When TlCuIn6Se10 (P1, #1) (temperature: 300) is calculated with Boltzmann equation in PET-MAD, on a structure that the potential relaxed and DFT didn't, the relative coherence contribution to the lattice thermal conductivity at 300 K (BTE, machine-learned potential) is 12.93 %, the relative contribution of four-phonon processes to the scattering of heat-carrying modes at 300 K, from the Boltzmann transport equation with a machine-learned potential is 14.9 %, the MLIP-BTE mean free path Λ_50 at 50% thermal conductivity accumulation at 300 K is 54.6 nm, the MLIP lattice thermal conductivity in the a direction at 300 K from the phonon BTE is 0.82 W/m-K, the phononic thermal conductivity κ_ph parallel to the crystallographic b axis at 300 K from the BTE with a machine learning potential (MLP) is 0.64 W/m-K and the c-axis lattice thermal conductivity at 300 K from the Boltzmann transport equation with a machine-learned potential is 0.74 W/m-K.
When HgAl2GeSb4 (I-42m) (temperature: 300, grain: 50) is calculated with Boltzmann equation in PET-MAD, on a structure that the potential relaxed and DFT didn't, the relative coherence contribution to the lattice thermal conductivity at 300 K (BTE, machine-learned potential) is 1.25 %, the relative contribution of four-phonon processes to the scattering of heat-carrying modes at 300 K, from the Boltzmann transport equation with a machine-learned potential is 17.8 %, the MLIP-BTE mean free path Λ_50 at 50% thermal conductivity accumulation at 300 K is 133.4 nm, the MLIP lattice thermal conductivity in the a direction at 300 K from the phonon BTE is 5.26 W/m-K, the phononic thermal conductivity κ_ph parallel to the crystallographic b axis at 300 K from the BTE with a machine learning potential (MLP) is 5.26 W/m-K and the c-axis lattice thermal conductivity at 300 K from the Boltzmann transport equation with a machine-learned potential is 4.46 W/m-K.
We ran Boltzmann equation in PET-MAD, on a structure that the potential relaxed and DFT didn't on MgTiAs2O8 (Cmmm) (temperature: 300, grain: 20) and found that its relative coherence contribution to the lattice thermal conductivity at 300 K (BTE, machine-learned potential) is 2.58 %, its relative contribution of four-phonon processes to the scattering of heat-carrying modes at 300 K, from the Boltzmann transport equation with a machine-learned potential is 4.8 %, its MLIP-BTE mean free path Λ_50 at 50% thermal conductivity accumulation at 300 K is 52.0 nm, its MLIP lattice thermal conductivity in the a direction at 300 K from the phonon BTE is 11.71 W/m-K, its phononic thermal conductivity κ_ph parallel to the crystallographic b axis at 300 K from the BTE with a machine learning potential (MLP) is 21.55 W/m-K and its c-axis lattice thermal conductivity at 300 K from the Boltzmann transport equation with a machine-learned potential is 24.22 W/m-K.
We ran Boltzmann equation in PET-MAD, on a structure that the potential relaxed and DFT didn't on MgZnTe3 (Pnma, #62) (temperature: 300) and found that its relative coherence contribution to the lattice thermal conductivity at 300 K (BTE, machine-learned potential) is 6.86 %, its relative contribution of four-phonon processes to the scattering of heat-carrying modes at 300 K, from the Boltzmann transport equation with a machine-learned potential is 7.1 %, its MLIP-BTE mean free path Λ_50 at 50% thermal conductivity accumulation at 300 K is 28.0 nm, its MLIP lattice thermal conductivity in the a direction at 300 K from the phonon BTE is 2.03 W/m-K, its phononic thermal conductivity κ_ph parallel to the crystallographic b axis at 300 K from the BTE with a machine learning potential (MLP) is 1.74 W/m-K and its c-axis lattice thermal conductivity at 300 K from the Boltzmann transport equation with a machine-learned potential is 1.53 W/m-K.
When PbSnGe2Te4 (R3m) (temperature: 300) is calculated with Boltzmann equation in PET-MAD, on a structure that the potential relaxed and DFT didn't, the relative coherence contribution to the lattice thermal conductivity at 300 K (BTE, machine-learned potential) is 22.40 %, the relative contribution of four-phonon processes to the scattering of heat-carrying modes at 300 K, from the Boltzmann transport equation with a machine-learned potential is 17.2 %, the MLIP-BTE mean free path Λ_50 at 50% thermal conductivity accumulation at 300 K is 5.5 nm, the MLIP lattice thermal conductivity in the a direction at 300 K from the phonon BTE is 1.21 W/m-K, the phononic thermal conductivity κ_ph parallel to the crystallographic b axis at 300 K from the BTE with a machine learning potential (MLP) is 1.21 W/m-K and the c-axis lattice thermal conductivity at 300 K from the Boltzmann transport equation with a machine-learned potential is 0.70 W/m-K.
When Ni6GeO8 (Fm-3m, #225) (temperature: 300) is calculated with Boltzmann equation in PET-OMat, on a structure that the potential relaxed and DFT didn't, the relative coherence contribution to the lattice thermal conductivity at 300 K (BTE, machine-learned potential) is 4.01 %, the relative contribution of four-phonon processes to the scattering of heat-carrying modes at 300 K, from the Boltzmann transport equation with a machine-learned potential is 5.2 %, the MLIP-BTE mean free path Λ_50 at 50% thermal conductivity accumulation at 300 K is 59.6 nm, the MLIP lattice thermal conductivity in the a direction at 300 K from the phonon BTE is 10.98 W/m-K, the phononic thermal conductivity κ_ph parallel to the crystallographic b axis at 300 K from the BTE with a machine learning potential (MLP) is 10.98 W/m-K and the c-axis lattice thermal conductivity at 300 K from the Boltzmann transport equation with a machine-learned potential is 10.98 W/m-K.
When LuAlB2O6 (R-3, #148) (temperature: 300) is calculated with Boltzmann equation in PET-MAD, on a structure that the potential relaxed and DFT didn't, the relative coherence contribution to the lattice thermal conductivity at 300 K (BTE, machine-learned potential) is 3.68 %, the relative contribution of four-phonon processes to the scattering of heat-carrying modes at 300 K, from the Boltzmann transport equation with a machine-learned potential is 5.1 %, the MLIP-BTE mean free path Λ_50 at 50% thermal conductivity accumulation at 300 K is 53.0 nm, the MLIP lattice thermal conductivity in the a direction at 300 K from the phonon BTE is 11.30 W/m-K, the phononic thermal conductivity κ_ph parallel to the crystallographic b axis at 300 K from the BTE with a machine learning potential (MLP) is 11.30 W/m-K and the c-axis lattice thermal conductivity at 300 K from the Boltzmann transport equation with a machine-learned potential is 11.19 W/m-K.
When Rb6CaO4 (P6_3mc, #186) (temperature: 300) is calculated with Boltzmann equation in PET-MAD, on a structure that the potential relaxed and DFT didn't, the relative coherence contribution to the lattice thermal conductivity at 300 K (BTE, machine-learned potential) is 30.89 %, the relative contribution of four-phonon processes to the scattering of heat-carrying modes at 300 K, from the Boltzmann transport equation with a machine-learned potential is 17.7 %, the MLIP-BTE mean free path Λ_50 at 50% thermal conductivity accumulation at 300 K is 13.2 nm, the MLIP lattice thermal conductivity in the a direction at 300 K from the phonon BTE is 0.82 W/m-K, the phononic thermal conductivity κ_ph parallel to the crystallographic b axis at 300 K from the BTE with a machine learning potential (MLP) is 0.82 W/m-K and the c-axis lattice thermal conductivity at 300 K from the Boltzmann transport equation with a machine-learned potential is 0.95 W/m-K.
When Zn2VN3 (Imm2, #44) (temperature: 300) is calculated with Boltzmann equation in PET-MAD, on a structure that the potential relaxed and DFT didn't, the relative coherence contribution to the lattice thermal conductivity at 300 K (BTE, machine-learned potential) is 0.24 %, the relative contribution of four-phonon processes to the scattering of heat-carrying modes at 300 K, from the Boltzmann transport equation with a machine-learned potential is 6.4 %, the MLIP-BTE mean free path Λ_50 at 50% thermal conductivity accumulation at 300 K is 264.3 nm, the MLIP lattice thermal conductivity in the a direction at 300 K from the phonon BTE is 48.65 W/m-K, the phononic thermal conductivity κ_ph parallel to the crystallographic b axis at 300 K from the BTE with a machine learning potential (MLP) is 47.38 W/m-K and the c-axis lattice thermal conductivity at 300 K from the Boltzmann transport equation with a machine-learned potential is 44.73 W/m-K.
When Cu2S (P43212) (temperature: 300) is calculated with Boltzmann equation in PET-MAD, on a structure that the potential relaxed and DFT didn't, the relative coherence contribution to the lattice thermal conductivity at 300 K (BTE, machine-learned potential) is 20.17 %, the relative contribution of four-phonon processes to the scattering of heat-carrying modes at 300 K, from the Boltzmann transport equation with a machine-learned potential is 15.0 %, the MLIP-BTE mean free path Λ_50 at 50% thermal conductivity accumulation at 300 K is 10.0 nm, the MLIP lattice thermal conductivity in the a direction at 300 K from the phonon BTE is 1.21 W/m-K, the phononic thermal conductivity κ_ph parallel to the crystallographic b axis at 300 K from the BTE with a machine learning potential (MLP) is 1.21 W/m-K and the c-axis lattice thermal conductivity at 300 K from the Boltzmann transport equation with a machine-learned potential is 0.89 W/m-K. Experiment gives Cu2S (phase not stated) a thermal conductivity of 0.00418 W/(cm K) (293.2 K).
When OsBe4Si (F-43m, #216) (temperature: 300) is calculated with Boltzmann equation in PET-MAD, on a structure that the potential relaxed and DFT didn't, the relative coherence contribution to the lattice thermal conductivity at 300 K (BTE, machine-learned potential) is 2.25 %, the relative contribution of four-phonon processes to the scattering of heat-carrying modes at 300 K, from the Boltzmann transport equation with a machine-learned potential is 4.1 %, the MLIP-BTE mean free path Λ_50 at 50% thermal conductivity accumulation at 300 K is 32.5 nm, the MLIP lattice thermal conductivity in the a direction at 300 K from the phonon BTE is 17.27 W/m-K, the phononic thermal conductivity κ_ph parallel to the crystallographic b axis at 300 K from the BTE with a machine learning potential (MLP) is 17.27 W/m-K and the c-axis lattice thermal conductivity at 300 K from the Boltzmann transport equation with a machine-learned potential is 17.27 W/m-K.
When CsCuO (Pnma, #62) (temperature: 300) is calculated with Boltzmann equation in PET-MAD, on a structure that the potential relaxed and DFT didn't, the relative coherence contribution to the lattice thermal conductivity at 300 K (BTE, machine-learned potential) is 13.14 %, the relative contribution of four-phonon processes to the scattering of heat-carrying modes at 300 K, from the Boltzmann transport equation with a machine-learned potential is 20.3 %, the MLIP-BTE mean free path Λ_50 at 50% thermal conductivity accumulation at 300 K is 2.6 nm, the MLIP lattice thermal conductivity in the a direction at 300 K from the phonon BTE is 0.56 W/m-K, the phononic thermal conductivity κ_ph parallel to the crystallographic b axis at 300 K from the BTE with a machine learning potential (MLP) is 1.96 W/m-K and the c-axis lattice thermal conductivity at 300 K from the Boltzmann transport equation with a machine-learned potential is 0.53 W/m-K.